Simulation summary

ZrSnO4 in P2/c, (111) surface by r2SCAN meta-GGA → ionization potential 7.2 eV